With r2SCAN on HSE06 geometries, we obtain for a substitutional Si impurity at the Al site in θ-Al2O3 (charge 0, spin 1/2, on the Al site with 4 O at a mean 1.77 Å, about C1 symmetry, nucleus: Al with 4 O at 1.77 to 1.83 Å, 2.56 Å from the atom with the most spin) (remark: this charge is never the stable one) an aluminum-27 nuclear quadrupole coupling eQV_zz/h of 5.71 MHz and an atomic spin population (Voronoi partitioning) of 0.164 electrons. With r2SCAN on HSE06 geometries, we obtain for a complex of a substitutional Ca impurity at the Al site and a substitutional Sc impurity at the Al site in AlN (charge +1, spin 1, about Cs symmetry, nucleus: Al with 4 N at 1.86 to 1.90 Å, 1.9 Å from the atom with the most spin, mean of 2 alike) an aluminum-27 nuclear quadrupole coupling eQV_zz/h of 5.90 MHz and an atomic spin population (Voronoi partitioning) of -0.005 electrons.